Simulation summary

With r²SCAN, we obtain for ordered CsRbTe0.75Se0.25 (I4mm) a formation energy of -1.23 eV/atom. With r²SCAN, we obtain for Fe4 Hf3 Ta1 (P4/mmm) a density of states within about 0.4 eV of the Fermi level of 0.502 states/eV per atom, a spin polarisation near the Fermi level of 43.77 % and a largest spin moment on one atom of 1.252 μB.